Simulation summary

## bare p(2×2) buckled-dimer (100) surface of germanium modified by adding 0.8 HBr per square nanometer, recoil ejection of Br from the surface, one trajectory with 3.839 eV imparted along the outward normal to the topmost atom, Br, held to the surface by 1 Br-Ge bond, 1.28 nm² surface cell at 0 K
r²SCAN molecular dynamics results
atomic-sphere magnetic moment of the Br at t = 18.39 fs: 0.00 μ_B
atomic-sphere magnetic moment of the Br at t = 38.19 fs: 0.00 μ_B
atomic-sphere magnetic moment of the Br at t = 60.19 fs: 0.00 μ_B
atomic-sphere magnetic moment of the Br at t = 90.99 fs: 0.00 μ_B
atomic-sphere magnetic moment of the Br at t = 126.19 fs: 0.37 μ_B